C1 Zr1 (space group No. 225), In in solid solution, chemical-potential range limited by precipitation of the pure elements or by vacancies forming spontaneously, without other compounds as competing phases
functional: optB86b-vdW on r2SCAN geometries
remark: the same calculation in r2SCAN missed its lab check; this route is in doubt
activation energy for Zr-vacancy-mediated diffusion at equilibrium under Zr-rich conditions, referenced to the most stable site: 11.05 eV
equilibrium activation energy for diffusion by the Zr vacancy mechanism, relative to its most stable site (C-rich limit): 8.95 eV